First-principles data

Q: What does r2SCAN (on a learned potential's structures, which DFT didn't relax again where its forces were small, with any size correction from that potential's own relaxations) give for Pb2HgCdF8 (#123) (ion: F, by: vacancy, directions: 1)?
A: The migration barrier for F by vacancies is 0.01 eV.